We ran LAK + Landauer transport on N solute at the Σ19(116)[1-10] symmetric tilt GB in bcc W (at interstitial sites, 3.23 atoms nm⁻² of solute) (remark: the same calculation in r2SCAN missed its lab check on pure metals' clean boundaries; the functionals differ widely on the added resistance; may not be converged) and found that its ΔRA relative to the clean boundary is -0.23 fΩ m², its AR is 1.34 fΩ m², its mean probability of electron backscattering at the interface is 50.9 % and its Landauer conductance per unit area is 0.3795 ×10¹⁵ S/m².
When Co at the Σ3(112)[1-10] symmetric tilt GB in fcc Rh (replacing Rh, 1.41 solute atoms per nm²) is calculated with r2SCAN + Landauer transport (remark: this method missed its lab check on pure metals' clean boundaries; what a magnetic solute adds depends strongly on the functional; may not be converged), the ΔRA relative to the clean boundary is 0.030 fΩ m², the AR is 0.398 fΩ m², the mean probability of electron backscattering at the interface is 47.9 % and the Landauer conductance per unit area is 1.205 ×10¹⁵ S/m².
When magnesium at a coherent Σ3 (111)[1-10] twin boundary in face-centered cubic iridium (replacing Ir, 1.3 solute atoms per nm²) is calculated with PBEsol+SOC + Landauer transport (remark: the same calculation in r2SCAN missed its lab check on pure metals' clean boundaries; may not be converged), the ΔRA relative to the clean boundary is 0.11 fΩ m², the AR is 0.248 fΩ m², the mean probability of electron backscattering at the interface is 31.0 % and the Landauer conductance per unit area is 1.252 ×10¹⁵ S/m².
When Ni at the Σ13 (431)[-111] symmetric tilt grain boundary in bcc Mo (substituting for Mo, 3.95 solute atoms per nm²) is calculated with r2SCAN + Landauer transport (remark: this method missed its lab check on pure metals' clean boundaries; may not be converged), the ΔRA relative to the clean boundary is 0.042 fΩ m², the AR is 0.853 fΩ m², the mean probability of electron backscattering at the interface is 50.2 % and the Landauer conductance per unit area is 0.5889 ×10¹⁵ S/m².
When F at the Σ3(112)[1-10] symmetric tilt GB in fcc Al (replacing Al, 2.56 solute atoms per nm²) is calculated with PBEsol + Landauer transport (remark: the same calculation in r2SCAN missed its lab check on pure metals' clean boundaries; may not be converged), the ΔRA relative to the clean boundary is 0.159 fΩ m², the AR is 0.455 fΩ m², the mean probability of electron backscattering at the interface is 40.5 % and the Landauer conductance per unit area is 0.8894 ×10¹⁵ S/m².
We ran r2SCAN + Landauer transport on (111)-twinned MnP-type NiSi with Ni replaced by Cu at the twin boundary (boundary loaded with 2.63 solute atoms per nm²) (remark: this method missed its lab check on pure metals' clean boundaries; may not be converged) and found that its ΔRA relative to the clean boundary is -0.1 fΩ m², its AR is 1.45 fΩ m², its mean probability of electron backscattering at the interface is 47.1 % and its Landauer conductance per unit area is 0.3239 ×10¹⁵ S/m².
When the fcc Cu Σ13 (510)[001] symmetric tilt GB with Ni at the boundary (replacing Cu, 1.02 solute atoms per nm²) is calculated with PBEsol + Landauer transport (remark: the same calculation in r2SCAN missed its lab check on pure metals' clean boundaries; the solute hardly binds there; the solute's site lies off the boundary plane; may not be converged), the ΔRA relative to the clean boundary is 0.018 fΩ m², the AR is 0.129 fΩ m², the mean probability of electron backscattering at the interface is 12.8 % and the Landauer conductance per unit area is 0.9878 ×10¹⁵ S/m².
We ran PBEsol + Landauer transport on tantalum incorporated on nickel sites at the Σ9 symmetric tilt GB (plane (221), rotation axis [1-10]) in CsCl-type NiAl (boundary loaded with 4.06 solute atoms per nm²) (remark: the same calculation in r2SCAN missed its lab check on pure metals' clean boundaries; a lower structure may exist; may not be converged) and found that its ΔRA relative to the clean boundary is 0.080 fΩ m², its AR is 1.14 fΩ m², its mean probability of electron backscattering at the interface is 54.9 % and its Landauer conductance per unit area is 0.4797 ×10¹⁵ S/m².
We ran PBEsol + Landauer transport on tin at the Σ7 twist grain boundary on the (0001) plane of hcp ruthenium (replacing Ru, 2.26 solute atoms per nm²) (remark: the same calculation in r2SCAN missed its lab check on pure metals' clean boundaries; the solute changed the boundary's structure; may not be converged) and found that its ΔRA relative to the clean boundary is 0.314 fΩ m², its AR is 0.939 fΩ m², its mean probability of electron backscattering at the interface is 61.2 % and its Landauer conductance per unit area is 0.6511 ×10¹⁵ S/m².
When W substituting for Sc at the Σ3 (112)[1-10] symmetric tilt grain boundary of L1₂ Al3Sc (boundary loaded with 0.61 solute atoms per nm²) is calculated with LAK + Landauer transport (remark: the same calculation in r2SCAN missed its lab check on pure metals' clean boundaries; may not be converged), the ΔRA relative to the clean boundary is 0.12 fΩ m², the AR is 1.90 fΩ m², the mean probability of electron backscattering at the interface is 51.5 % and the Landauer conductance per unit area is 0.2719 ×10¹⁵ S/m².
When Mn-for-Al substitution at the Σ7 [-111] (321) symmetrical tilt GB of RuAl (CsCl prototype) (boundary loaded with 3.0 solute atoms per nm²) is calculated with PBEsol + Landauer transport (remark: the same calculation in r2SCAN missed its lab check on pure metals' clean boundaries; the solute hardly binds there; the solute's site lies off the boundary plane; what a magnetic solute adds depends strongly on the functional; may not be converged), the ΔRA relative to the clean boundary is 0.41 fΩ m², the AR is 1.48 fΩ m², the mean probability of electron backscattering at the interface is 66.9 % and the Landauer conductance per unit area is 0.4528 ×10¹⁵ S/m².
When Mo replacing Si at the Σ = 5 (310)[001] symmetrical tilt grain boundary in C1 (fluorite) CoSi2 (boundary loaded with 1.12 solute atoms per nm²) is calculated with PBEsol + Landauer transport (remark: the same calculation in r2SCAN missed its lab check on pure metals' clean boundaries; a lower structure may exist; may not be converged), the ΔRA relative to the clean boundary is 0.12 fΩ m², the AR is 2.34 fΩ m², the mean probability of electron backscattering at the interface is 65.5 % and the Landauer conductance per unit area is 0.2792 ×10¹⁵ S/m².
We ran PBEsol + Landauer transport on substitutional Sn on Si sites at the (131) twin boundary in C54 TiSi2 (solute density 2.74 per nm², axis labels chosen so that a < b < c) (remark: the same calculation in r2SCAN missed its lab check on pure metals' clean boundaries; may not be converged) and found that its ΔRA relative to the clean boundary is -0.21 fΩ m², its AR is 1.71 fΩ m², its mean probability of electron backscattering at the interface is 51.6 % and its Landauer conductance per unit area is 0.3014 ×10¹⁵ S/m².
When substitutional Ni on the Cu sublattice at the (211) twin boundary of θ-CuAl2 (boundary loaded with 2.71 solute atoms per nm²) is calculated with PBEsol + Landauer transport (remark: the same calculation in r2SCAN missed its lab check on pure metals' clean boundaries; may include another fault beside the boundary; may not be converged), the ΔRA relative to the clean boundary is 0.025 fΩ m², the AR is 0.891 fΩ m², the mean probability of electron backscattering at the interface is 46.8 % and the Landauer conductance per unit area is 0.5252 ×10¹⁵ S/m².